Calculated properties

## NbLa4N5 (I4)
DFT (r2SCAN) results
formation energy from the elements: -1.47 eV/atom

## C4H8B8N2 (C2/c)
r²SCAN+rVV10 results
conduction-band effective mass along b: 3.1 m_e
effective electron mass in the c direction: 7.2 m_e
conduction-band effective mass along the bc-plane normal: 23 m_e

## Hf2CaP3 (P-3m1)
DFT (r2SCAN) results
average QTAIM atomic volume of Ca: 13.0 Å³
average QTAIM atomic volume of Hf: 13.3 Å³
average QTAIM atomic volume of P: 26.3 Å³

## CuS2C2N2 (P-1)
r²SCAN+rVV10 results
energy separation to the next valence band of the same spin: 0.05 eV